Computed values

DFT (PBEsol) run on Ge3Si4C3 [R3m, #160] finished: volume = 14.7 Å3/atom
DFT (r2SCAN) run on Na2InBiI6 [R3, #146], ε_biax = +0.5% in the (0001) plane finished: volume = 42.1 Å3/atom